Computed values

compound  system  theory  remark  log10 of the Eyring rate constant per bond (s⁻¹) at 80 °C and 1 M etchant
the aqueous cleavage of the Ti-N bond of Ti(OH)3-NHTi(OH)3 (a cluster model of the oxidised surface of a nitride of Ti) by OH⁻  3 further explicit waters, etchant at 1 mol/L, hydrolysis  ωB97M-V/C-PCM//B3LYP-D4  this method missed its lab check; the change with temperature is unreliable; the metal has fewer neighbors than in many solids, so may react far more easily than its film; the metal may hold too few waters; ωB97M-V's barriers on metals are below measured ones; forms with a further bridge, which can be much lower, were left out  11.5
NH₃-assisted Zr-O hydrolysis step in aqueous etching of ZrO₂ (modeled by the Zr(OH)₃-OZr(OH)₃ cluster)  3 further explicit waters, etchant at 1 mol/L, hydrolysis  ωB97M-V/SMD//B3LYP-D4  this method missed its lab check; the change with temperature is unreliable; rough, as its top isn't a saddle; the metal has fewer neighbors than in many solids, so may react far more easily than its film; the metal may hold too few waters; ωB97M-V's barriers on metals are below measured ones; forms with a further bridge, which can be much lower, were left out  6.0